First-principles data

[PBEsol] Nb5Al2C3 [R-3m, no. 166], +0.75% biaxial strain in the (0001) plane: unit-cell parameter a = 3.116 Å, unit-cell edge length c = 49.09 Å, calculated density = 6.691 g/cm3, average distance from each atom to its closest neighbor = 2.312 Å, minimum distance from C to its nearest neighbors = 2.166 Å, maximum distance from C to its first-shell neighbors = 2.227 Å
[PBEsol] BiSbTe3, sheet, +0.75% biaxial strain in its plane: EA = 4.51 eV